Computed values

VMo4Rh5 (space group Pmmm) by r2SCAN → spectral width of the indefinite-permittivity range 0.00 eV, average interband contribution to Im(ε) in the 800–2500 nm range 40
Mg14ZnSn (space group Amm2) by r2SCAN → Im ε_inter at ħω = 3 eV 3.4, Im ε_inter at ħω = 5 eV 0.69
Y4Ni3Al16 (space group P4/mmm) by r2SCAN → EFG tensor eigenvalue Vzz for Y -2.51 ×10²¹ V/m², Y quadrupolar asymmetry parameter ηQ 0.98
Y2O2Te (space group Fddd) by r2SCAN → energy separation ΔE to the next valence band 0.40 eV
Y6Ge3TeSe2 (space group C2/m) by r²SCAN+rVV10 → Im ε_inter at ħω = 3 eV 8.4, Im ε_inter at ħω = 5 eV 7.6
Y11Ni4Al9 (space group Cmmm) by r2SCAN → formation energy from the elements -0.50 eV/atom
La3PdPt2 (space group R-3c) by r2SCAN → density of electronic states at εF 0.59 per eV per atom
ReAl12 (space group Im-3) by r2SCAN → EFG tensor eigenvalue Vzz for Re 0.00 ×10²¹ V/m², EFG tensor eigenvalue Vzz for Al -1.59 ×10²¹ V/m², Al quadrupolar asymmetry parameter ηQ 0.83, modulus of the aluminum nuclear quadrupole coupling e²Qq/h 5.62 MHz, highest Al NQR frequency 1.53 MHz
LaRh5SnP2 (space group P4/mmm) by r2SCAN → crystal density 8.38 g/cm3
Ti2PtAl3 (space group Cmmm) by r2SCAN → second-order elastic constant C44 95.0 GPa, second-order elastic constant C55 120 GPa, second-order elastic constant C66 108 GPa
BeAl2B28 (space group P1) by r²SCAN shifted to the HSE06 gap → static refractive index n(0) 2.93, optical dielectric constant 8.58, refractive index n (λ = 589 nm) 3.19, long-wavelength Δn 0.074, birefringence (λ = 589 nm) 0.101, absorption threshold for vertical transitions at α = 1 μm⁻¹ 2.01 eV
YScBr6 (space group C2) by r²SCAN+rVV10 → electron effective mass m* 2.40 m_0
La3Mn2N6 (space group I4/mmm) by HSE06 → calculated band gap 0.00 eV
Ba2BrF3 (space group P-3m1) by HSE06 → calculated band gap 6.70 eV
Hf3CuSi3 (space group C2/m) by r2SCAN → shear modulus 102 GPa, elastic modulus 253 GPa, Poisson coefficient 0.24, crystal density 10.1 g/cm3, bulk modulus (K) 163 GPa, universal anisotropy index A^U 0.29
Mg6Ir2Pt (space group P-3m1) by r2SCAN → product of resistivity and electron mean free path along the least favourable axis 25.8 ×10⁻¹⁶ Ω m²
Au5Zn4Ga (space group P4/mmm) by r2SCAN → product of resistivity and electron mean free path along the least favourable axis 10.9 ×10⁻¹⁶ Ω m²
MgTiIr4Zn2 (space group P4/mmm) by r2SCAN → modulus of the titanium nuclear quadrupole coupling e²Qq/h 2.46 MHz, highest Ti NQR frequency 0.528 MHz
Zr8Co3Zn (space group C222) by r2SCAN → formation energy from the elements -0.15 eV/atom
Sr2CuPtO6 (space group I4/m) by r2SCAN → magnetic moment at the Cu site 0.80 μB, magnetic moment at the Pt site 0.50 μB
Cs2Au3Sb4 (space group Fmmm) by r²SCAN+rVV10 → Fermi-level DOS projected onto Au 5d orbitals (per eV per Au atom) 0.039, Fermi-level DOS projected onto Sb 5s orbitals (per eV per Sb atom) 0.016, Fermi-level DOS projected onto Sb 5p orbitals (per eV per Sb atom) 0.48
La8GeAs5 (space group I-4) by r²SCAN+rVV10 → density of electronic states at εF 1.04 per eV per atom
BaAg2CrS4 (space group I-42m) by r2SCAN → modulus of the sulfur nuclear quadrupole coupling e²Qq/h 9.84 MHz, highest S NQR frequency 4.92 MHz
Tl2U3WO12 (space group P-1) by r²SCAN+U → distance between the nearest tungsten and oxygen atoms 1.91 angstrom, distance between the nearest uranium and oxygen atoms 2.03 angstrom, distance between the nearest thallium and oxygen atoms 2.81 angstrom